Q: What does rev-vdW-DF2//r2SCAN+rVV10 give for initially pristine α-MoO3(010) after substitution of 2 Cl for each of 3.1 O atoms per nm² (1.29 nm² surface cell) (remark: a rebuilt layer, which a real surface needn't reach; the slab may be too thin)?
A: The ΔE_vac vs. the unmodified surface (referenced to the potential deep in the slab) is -0.73 eV.